First-principles data

Co3Ir4Ru (space group P2, no. 3) (+6.75% shear strain between [001] and [010]) was studied in PBE, where its magnetic moment equals 0.60 μB/atom.

Within PBE, MoW2O9 (space group Cmmm, no. 65) (+0.8% biaxial strain in the (100) plane) is found to have a calculated smallest direct gap of 1.006 eV.

Within PBE, Ni2CoCrB4 (space group Pm, no. 6) (+1.5% biaxial strain in the (001) plane, other dimensions held) is found to have a mean distance to the nearest neighbour of 1.978 Å, a shortest distance from Cr to its first shell of neighbours of 2.148 Å and a longest distance from Cr to its first shell of neighbours of 2.219 Å.

NbWS3Te (space group P-6m2, no. 187) was studied in PBE+D3(BJ), where its formation energy equals -0.81 eV/atom.

Within PBEsol, Al2InScO6 (space group P-3m1, no. 164) is found to have a lowest optical phonon at the zone centre (negative if imaginary) of 110.0 cm⁻¹.

Fe4GeSi3 (space group R3, no. 146) was studied in PBE, where its formation energy equals -0.38 eV/atom.

Ge2ZrHfO6 (space group Pmm2, no. 25) was studied in PBEsol, where its electron effective mass equals 0.56 m_e.

Within PBE0@PBE, a 2D slab of WSeTe (-2% biaxial strain in its plane) (remark: doubtful) is found to have an electron affinity of 3.29 eV.

Within SCAN, wüstite (FeO) (started as R-3m) is found to have a calculated band gap of 0.00 eV.

AlIn2ScN4 (space group Fmmm, no. 69) was studied in PBE, where its density equals 6.406 g/cm³, its mean distance to the nearest neighbour equals 2.188 Å, its lattice constant a equals 6.334 Å, its lattice constant b equals 9.066 Å and its lattice constant c equals 12.91 Å.

Within PBE+D3(BJ), MoNbSe3Te (space group P3m1, no. 156) is found to have a density of states within about 0.2 eV of the Fermi level of 0.682 states/eV per atom.

Within LDA, AlGaP2 (space group P3m1, no. 156) (on the lattice of GaAlAs2) is found to have a shear modulus (Hill average) of 47.00 GPa, a Young's modulus (Hill average) of 108.5 GPa, an elastic constant C11 of 120.4 GPa, an elastic constant C12 of 23.51 GPa and an elastic constant C13 of 12.06 GPa.